Calculated properties

With r2SCAN+U, we obtain for PbFe2(P2O7)2 [#2] a modulus of rigidity of 44.8 GPa, a Young's modulus of 113 GPa, a Poisson coefficient of 0.26, a density ρ of 4.26 g/cm3, a bulk modulus of elasticity of 72.2 GPa and a universal elastic anisotropy (A_U) of 1.3.